[LAK] LiPbH3 (#221): volume = 11 Å³/atom